Computed values

AlH(CH3)2 on the Al/Ir-terminated (110) surface of IrAl at an initial Cl coverage of 7.8 atoms nm⁻², lateral cell area: 1.02 nm²; rev-vdW-DF2 (remark: an adsorbed state may be short-lived; it may split as it lands); minimum adsorbate–surface H–Ir distance 1.67 Å; Al–C bond distance in the adsorbate 1.96 Å; Al–H bond distance in the adsorbate 1.93 Å